DFT results

[LAK] rutile VO2 (P42/mnm, #136), Lu substitutional on vanadium (Lu_V), 1 in 8: electronic density of states near the Fermi level (within about 0.4 eV) = 0.337 states/eV per atom, spin polarisation near the Fermi level = 99.55 %, net spin magnetic moment per cell = 6 μB, largest on-site spin moment = 1.104 μB
[r2SCAN+SOC] Hf5TaC4N2 (P-3m1), neutral N vacancy, 36-atom cell: electronic density of states near the Fermi level (within about 0.4 eV) = 0.174 states/eV per atom
[r2SCAN] RuRh5Pd2 (I4/mmm): electronic density of states near the Fermi level (within about 0.4 eV) = 1.259 states/eV per atom
[HSE06] PtPd3Sb (C2/m), neutral Pt vacancy, 30-atom cell: electronic density of states near the Fermi level (within about 0.4 eV) = 0.418 states/eV per atom
[LDA] Zr2Se3Te (Cc): electronic density of states near the Fermi level (within about 0.4 eV) = 0.198 states/eV per atom
[PBEsol] Co3Pd5Ni2 (P3m1, #156), Ag substitutional on Ni (Ag_Ni) (site 1 of 2), 16.7% Ag: electronic density of states near the Fermi level (within about 0.4 eV) = 1.224 states/eV per atom, spin polarisation near the Fermi level = -56.35 %, net spin magnetic moment per cell = 24.28 μB, largest on-site spin moment = 2.019 μB
[r2SCAN+D3(BJ)] Ta2V3Mo (R-3m, #166), neutral Ta on the vanadium site (Ta_V), 24-atom cell: electronic density of states near the Fermi level (within about 0.4 eV) = 0.625 states/eV per atom
[r2SCAN] SrCuAl2 (R-3m, #166): electronic density of states near the Fermi level (within about 0.4 eV) = 0.536 states/eV per atom
[HSE06] AgIn (P6/mmm, #191), neutral vacancy on the In sublattice (V_In) (site 1 of 2), 36-atom cell: electronic density of states near the Fermi level (within about 0.4 eV) = 0.297 states/eV per atom
[HSE06] Zr6PtPd (Pm-3), neutral Zr-on-Pd antisite, 32-atom cell: electronic density of states near the Fermi level (within about 0.4 eV) = 0.890 states/eV per atom
[HSE06] Ta2Nb3Au (Cmmm, #65): electronic density of states near the Fermi level (within about 0.4 eV) = 0.779 states/eV per atom, mixing enthalpy with respect to Cmmm Nb5Au and Cmmm Ta5Au = 17.89 meV per atom
[r2SCAN] La5Cu2Bi (I4/mcm, #140), Ca substitutional on La (Ca_La) (12-fold site), 1 in 20 (remark: doubtful: the cells may differ in a second way, such as a distortion that only some of them made, so their differences needn't come from the stated change): electronic density of states near the Fermi level (within about 0.4 eV) = 1.035 states/eV per atom
[r2SCAN] AgInSeTe (R3m, #160), I substitutional on Te (I_Te), 1 in 7: electronic density of states near the Fermi level (within about 0.4 eV) = 0.207 states/eV per atom
[BLYP] Ba2SrMgO (P4/mmm), Y substituting for Ba, 1 in 12: electronic density of states near the Fermi level (within about 0.4 eV) = 0.740 states/eV per atom
[r2SCAN] CsCl-type IrAl, Mg substitutional on Al (Mg_Al), 1 in 16: electronic density of states near the Fermi level (within about 0.4 eV) = 0.202 states/eV per atom
[PBEsol] Ti3W (Cmcm, #63): electronic density of states near the Fermi level (within about 0.4 eV) = 1.515 states/eV per atom